First-principles data

Calculations on Be12Pt (I4/mmm, no. 139) ([001] axis strained by +2.25%, remaining dimensions unchanged) with PBE (remark: without LO-TO splitting) yield a highest Γ-point phonon frequency of 806 cm^-1. With revPBE, we obtain for Pb6C5Ge (P3m1, no. 156) an electronic DOS in a window of about ±0.4 eV centered on the Fermi energy of 0.184 states/eV per atom.